Calculated properties

With r2SCAN+SOC, we obtain for Sn2NbTaY2 (#115) a density of states within about 0.2 eV of the Fermi level of 0.965 states/eV per atom.
Calculations on K3CeP2S8 (P21/c) with r²SCAN yield a calculated band gap of 0.94 eV.
Calculations on RbBrCl2 (#166) (under biaxial strain of +2% in the (0001) plane, other dimensions fixed) with RS-DDH yield a calculated band gap of 5.10 eV.
With HSE, we obtain for HgPtF6 (#148) (+1.6% [0001] uniaxial strain, lateral dimensions fixed) a calculated band gap of 3.62 eV.
With r²SCAN, we obtain for Ir4W (#87) (keeping the WAu4 lattice) a calculated band gap of 0.00 eV.
Calculations on Mg10N4SeS3 (#1) with GGA-PBEsol yield a volume of 15.1 Å³ per atom.
With MVS, we obtain for C10H24Cu2N4O8 (#2) (under 4 GPa pressure) (remark: not the ground state; doubtful) a mean electron effective mass of 2.72 electron masses.
Calculations on Al2CuCoAg2Ti2 (#115) with PET-OMat-S (machine-learned potential) yield a volume of 14.9 Å³ per atom.